Crystal  Space group  Case  Theory  Remark  Result
sinoite (Si2N2O)  -  H–vacancy complex (H_i–V_N), C1-symmetric defect with net charge -2  PBEsol at r2SCAN's lattice  -  hydrogen–silicon bond distance in the defect center 1.593 Å
diamond cubic Si  Fd-3m  H–Au complex (H_i–Au_Si), defect charge 0, Cs point symmetry  PBEsol at r2SCAN's lattice  the ground state's spin is unsure  H–Si bond length at the defect (64-site supercell, single k-point) 1.742 Å